Computed values

Within GGA-PBEsol, CoInSb [F-43m] is found to have an elastic stiffness constant C<sub>44</sub> of 32.81 GPa, a direction-averaged Drude plasma frequency of 4.739 eV, a ρ<sub>0λ</sub> averaged over transport directions of 11.74 10⁻¹⁶ Ω m², a Poisson's ratio from the Hill-averaged bulk and shear moduli of 0.333, a longitudinal sound velocity v<sub>l</sub> (polycrystalline) of 4.307 km s⁻¹ and a transverse elastic wave velocity in the polycrystal of 2.154 km s⁻¹.